Calculations on Fe3Co10Pt [P3m1] with SevenNet-l3i5 (machine-learned potential) yield a lowest zone-center optical phonon frequency (negative if imaginary) of 34.47 1/cm. With DFT-r2SCAN, we obtain for orthorhombic lead(II) fluoride a lowest zone-center optical phonon frequency (negative if imaginary) of 23.90 1/cm, an average high-frequency dielectric constant of 3.434 and a directionally averaged long-wavelength refractive index of 1.853. As measured, PbF2 (Pnma) has a refractive index of 1.83 (orthorhombic, powder, average index). As measured, PbF2 (phase not stated) has an electronic permittivity of 3.08. Calculations on SnSiO4 [C2, #5] with MACE-MPA-0 (machine-learned potential) yield a lowest zone-center optical phonon frequency (negative if imaginary) of -29.23 1/cm. With DFT-PBEsol, we obtain for an ultrathin sheet of In3GaSe3S a lowest zone-center optical phonon frequency (negative if imaginary) of 41.43 1/cm. Calculations on CdHgSe2 [P-4m2, #115] ((001) in-plane biaxial strain of -1.5%) with DFT-PBE yield a lowest zone-center optical phonon frequency (negative if imaginary) of 24.23 1/cm. Calculations on SnSi5 [P3m1, #156] ((0001) in-plane biaxial strain of -2.4%) with PET-OMAD-S (machine-learned potential) yield a lowest zone-center optical phonon frequency (negative if imaginary) of 50.70 1/cm. Calculations on ZrGeSiO6 [P2, #3] with DFT-PBEsol yield a lowest zone-center optical phonon frequency (negative if imaginary) of -81.30 1/cm. With DFT-PBE, we obtain for In3P2As [P3m1, #156] ((0001) in-plane biaxial strain of +1.5%) a lowest zone-center optical phonon frequency (negative if imaginary) of 38.18 1/cm. With DFT-r2SCAN, we obtain for Ge3Si [P-4m2] (-1% biaxial strain in the (100) plane) a lowest zone-center optical phonon frequency (negative if imaginary) of 93.14 1/cm. With MACE-MPA-0 (machine-learned potential), we obtain for Na2Bi2Te3Se [Imm2, #44] a lowest zone-center optical phonon frequency (negative if imaginary) of -87.60 1/cm. With PET-OMat-S (machine-learned potential), we obtain for GeSc2S4 [I-4m2, #119] a lowest zone-center optical phonon frequency (negative if imaginary) of -31.78 1/cm. Calculations on Ti3AlN [Pm-3m] (+3% uniaxial strain along [110], other dimensions held) with DFT (LDA) yield a lowest zone-center optical phonon frequency (negative if imaginary) of 167.9 1/cm. With PBEsol+D3, we obtain for half-Heusler lithium zinc nitride a lowest zone-center optical phonon frequency (negative if imaginary) of 362.0 1/cm. Calculations on IrPtAl2 [P4/mmm, #123] (+3% equibiaxial strain in (001), other strain components zero) with SevenNet-0 (machine-learned potential) yield a lowest zone-center optical phonon frequency (negative if imaginary) of -53.10 1/cm. With MACE-MPA-0 (machine-learned potential), we obtain for MgPbPt6O8 [Pm-3, #200] a lowest zone-center optical phonon frequency (negative if imaginary) of 73.61 1/cm. Calculations on magnesium germanium nitride [R-3m, #166] with DFT-PBEsol yield a lowest zone-center optical phonon frequency (negative if imaginary) of 213.1 1/cm, an average high-frequency dielectric constant of 6.226, a directionally averaged long-wavelength refractive index of 2.495 and a signed birefringence (nε − nω) of -0.206. Calculations on HfZrGe2O8 [I-4, #82] with SevenNet-0 (machine-learned potential) yield a lowest zone-center optical phonon frequency (negative if imaginary) of 128.5 1/cm. Calculations on 1T-tin(IV) selenide (-2.25% uniaxial strain parallel to [0001]) with PBE+D3(BJ) yield a lowest zone-center optical phonon frequency (negative if imaginary) of 128.3 1/cm. Calculations on CuPt-ordered InGaAs2 [R3m, #160] ((0001) in-plane biaxial strain of -2%) with DFT-PBEsol yield a lowest zone-center optical phonon frequency (negative if imaginary) of 45.17 1/cm. Calculations on In2Cu [Fm-3m, #225] (-0.8% uniaxial strain parallel to [001]) with DFT-PBEsol yield a lowest zone-center optical phonon frequency (negative if imaginary) of 123.8 1/cm. Calculations on SnGePb3 [Cm, #8] with PET-OMat-S (machine-learned potential) yield a lowest zone-center optical phonon frequency (negative if imaginary) of 16.40 1/cm. Calculations on MnCoAlSi [F-43m, #216] with PET-OMat-S (machine-learned potential) yield a lowest zone-center optical phonon frequency (negative if imaginary) of 240.0 1/cm. With PET-MAD-S 1.6 (machine-learned potential), we obtain for CsCl-type RuSi [Pm-3m] (-2% uniaxial strain along [110]) a lowest zone-center optical phonon frequency (negative if imaginary) of 221.2 1/cm. With DFT-PBEsol, we obtain for aragonite-type lanthanum borate (at a pressure of 6 GPa) a lowest zone-center optical phonon frequency (negative if imaginary) of 107.2 1/cm. Calculations on Y4PTe3 [Pm-3m, #221] with DFT-PBE yield a lowest zone-center optical phonon frequency (negative if imaginary) of 12.86 1/cm. Calculations on Mg3ZnO4 [Cmmm, #65] ((001) in-plane biaxial strain of -2%) with rigid-ion Morse (force field) yield a lowest zone-center optical phonon frequency (negative if imaginary) of 176.2 1/cm. With PET-MAD-S 1.6 (machine-learned potential), we obtain for Cd2ZnN2 [I4/mmm, #139] a lowest zone-center optical phonon frequency (negative if imaginary) of 78.17 1/cm. With DFT-PBE, we obtain for Ti2GaAl [P4/mmm, #123] (+2.25% equibiaxial strain in (001), other strain components zero) a lowest zone-center optical phonon frequency (negative if imaginary) of 143.2 1/cm. Calculations on NbMnCoAl [F-43m, #216] with DFT-r2SCAN yield a lowest zone-center optical phonon frequency (negative if imaginary) of 235.0 1/cm. With DFT-PBE, we obtain for sinoite (disilicon dinitride oxide) (-1.2% uniaxial strain parallel to [010]) a lowest zone-center optical phonon frequency (negative if imaginary) of 183.1 1/cm, an average high-frequency dielectric constant of 3.368 and a directionally averaged long-wavelength refractive index of 1.835. As measured, unstrained Si2N2O (sinoite, Cmc21) has a refractive index of 1.85 (at 589 nm, greatest principal value). With PBE+D3(BJ), we obtain for Al2B2Sb3P [P-6m2, #187] a lowest zone-center optical phonon frequency (negative if imaginary) of -401.9 1/cm. Calculations on In3GaNAs3 [Pmm2, #25] with GFN1-xTB (tight binding) yield a lowest zone-center optical phonon frequency (negative if imaginary) of -27.58 1/cm.